Simulation summary

crystal & space group & theory & result \\
\hline
C₂H₁₀MgN₈O₄ & P2₁/c, no. 14 & r²SCAN+rVV10 & m_e*[001] 2.7 m0; m_e* along b 14 m0 \\
Cd3 O2 S1 & Cc, no. 9 & DFT-r2SCAN & m_e* (16° from [001]) 0.094 m0; conduction-band effective mass 16° off the bc-plane normal 0.11 m0; m_e* along b 0.11 m0 \\
Cs2GdYS4 & P-3m1 & r²SCAN+rVV10 & ab-plane effective electron mass 0.55 m0; m_e*[001] 0.58 m0 \\
Cl1 Np1 S1 & Pmmn, no. 59 & r²SCAN+rVV10 & a-axis electron effective mass 2.8 m0; m_e* along b 28 m0; m_e*[001] 45 m0 \\
C14H15ClN4O & P-1 & r²SCAN+rVV10 & m_e* at 8° from [011] 6.2 m0; conduction-band effective mass 18° off the bc-plane normal 18 m0; m_e* at 15° from [1−11] 36 m0 \\
Mg1 S3 Sr2 & P-3m1, no. 164 & DFT-r2SCAN & ab-plane effective electron mass 0.43 m0; m_e*[001] 0.49 m0 \\
As4 Ca3 Sr2 & P2₁/c, no. 14 & r²SCAN+rVV10 & m_e* along b 0.51 m0; m_e* (4° from [001]) 0.68 m0; conduction-band effective mass 4° off the bc-plane normal 6.7 m0 \\
Al4 Ga1 P5 & Imm2, no. 44 & DFT-r2SCAN & m_e* along b 0.35 m0; a-axis electron effective mass 0.35 m0; m_e*[001] 0.35 m0 \\
Fr3 I1 O6 Rb2 & C2/m, no. 12 & DFT-r2SCAN & electron effective mass m_e* at 10° from a 0.31 m0; m_e* along b 0.36 m0; electron effective mass in a direction tilted 10 degrees from the perpendicular to the ab plane 0.38 m0 \\
Ag2 Cl6 Mg1 Mn1 & R3, no. 146 & r²SCAN+U & ab-plane effective electron mass 0.35 m0; m_e*[001] 0.39 m0 \\
As1 Br1 Ca1 O2 & P2₁/m, no. 11 & DFT-r2SCAN & m_e* along b 0.40 m0; m_e* at 5° from [10−1] 1.5 m0; m_e* at 8° from [101] 16 m0 \\
Cr2 F11 K1 Ra2 & I4/mmm, no. 139 & r²SCAN+U & ab-plane effective electron mass 8.1 m0; m_e*[001] 3.6 m0 \\
F2 I1 Lu1 O3 & C2, no. 5 & DFT-r2SCAN & electron effective mass perpendicular to the bc plane 1.4 m0; m_e*[001] 2.5 m0; m_e* along b 3.7 m0 \\
Au1 Rh1 S2 & P2/c, no. 13 & DFT-r2SCAN & electron effective mass m_e* at 19° from a 0.26 m0; electron effective mass in a direction tilted 19 degrees from the perpendicular to the ab plane 0.40 m0; m_e* along b 0.44 m0 \\
Br2 Ca3 O4 Si1 & P-1, no. 2 & DFT-r2SCAN & electron effective mass m_e* at 6° from a 0.37 m0; electron effective mass in a direction tilted 6 degrees from the perpendicular to the ab plane 0.43 m0; m_e* along b 0.47 m0 \\
C₁₀H₈I₂N₂O₂Pb & C2/c, no. 15 & r²SCAN+rVV10 & m_e* (2° from [001]) 6.9 m0; m_e* along b 8.2 m0; conduction-band effective mass 2° off the bc-plane normal 22 m0 \\